Calculated properties

[r2SCAN+rVV10] orthorhombic PdSi(011) on a cubic GaP(100) substrate: closest atomic contact across the interface = 2.30 angstrom, interfacial dipole shift = 0.586 eV
[r2SCAN+rVV10] Fm-3m Pt(100) on P42/mbc PdSe(001): closest atomic contact across the interface = 2.40 angstrom, interfacial dipole shift = 0.588 eV